When a (100) slab of Ni3Nb (space group Pmmn) (thickness t = 4.2 Å) is calculated with PET-MAD-S 1.6 (machine-learned potential), the surface energy is 2.43 J/m².
When a (11-20) slab of Li4Cl3Br (space group R-3m) (thickness t = 9.3 Å) is calculated with PET-OMat-S (machine-learned potential), the surface energy is 0.28 J/m².
We ran DFT-PBEsol on a (11-20) slab of SnPbSe2 (space group R-3m) (thickness t = 8.5 Å) and found that its surface energy is 0.33 J/m².
We ran DFT-PBEsol on a (010) slab of SnSiO4 (space group Cmmm) (thickness t = 13.0 Å) (remark: doubtful: it includes the strain energy of another functional's geometry) and found that its surface energy is 1.25 J/m².
We ran PW91 on a (100) slab of MnTa (space group Cmmm) (thickness t = 11.1 Å) (remark: doubtful: it includes the strain energy of another functional's geometry) and found that its surface energy is 2.28 J/m².
We ran r2SCAN+SOC on a (100) slab of Rh2ThSi2 (space group I4/mmm) (thickness t = 4.1 Å) (remark: doubtful: it includes the strain energy of another functional's geometry) and found that its surface energy is 1.94 J/m².
When the (11-20) surface of BaGa4Sn (space group P3m1) (4.8 Å film) is calculated with PET-OMat-S (machine-learned potential), the surface energy is 0.38 J/m².
When a (11-20) slab of O3-type sodium chromium disulfide (space group R-3m) (thickness t = 5.3 Å) is calculated with DFT-r2SCAN, the surface energy is 1.08 J/m².